Simulation summary

compound; symmetry; system; theory; result
C40 CrSi2; -; +4.5% uniaxial strain along [11-20]; DFT-PBEsol; "energy relative to the unstrained structure 26.03 meV per atom; axial stress under uniaxial loading (tensile positive) 15.22 GPa"
monoclinic AuAlS2; P2/c; +2.25% uniaxial strain along [001]; DFT-PBEsol; "energy relative to the unstrained structure 3.151 meV per atom; axial stress under uniaxial loading (tensile positive) 2.398 GPa"
BaSi2; P4332; -1.2% biaxial strain in the (001) plane; DFT-r2SCAN; "energy relative to the unstrained structure 2.359 meV per atom; average of the two in-plane principal stresses (tension taken as positive) -1.250 GPa"
4H-Ag; -; +2.4% uniaxial strain along [11-20]; EAM (force field); "energy relative to the unstrained structure 2.664 meV per atom; axial stress under uniaxial loading (tensile positive) 1.943 GPa"
monoclinic Hf2ZrIr6Pt3; C2/m; +1.5% biaxial strain in the (001) plane, other dimensions held; PET-OMat-S (machine-learned potential); "energy relative to the unstrained structure 13.20 meV per atom; average of the two in-plane principal stresses (tension taken as positive) 8.593 GPa"
rhombohedral In2Ga2PAs3; R3m; +2% biaxial strain in the (10-10) plane; Hartree-Fock; "energy relative to the unstrained structure 10.79 meV per atom; average of the two in-plane principal stresses (tension taken as positive) 3.158 GPa"
delafossite AgInO2; -; +1.2% uniaxial strain along [1-100]; optB86b-vdW; "energy relative to the unstrained structure 0.904 meV per atom; axial stress under uniaxial loading (tensile positive) 1.539 GPa"
HfTi3Mo2Pt2; I4mm; +2.4% biaxial strain in the (110) plane; PET-OMat-S (machine-learned potential); "energy relative to the unstrained structure 12.20 meV per atom; average of the two in-plane principal stresses (tension taken as positive) 5.069 GPa"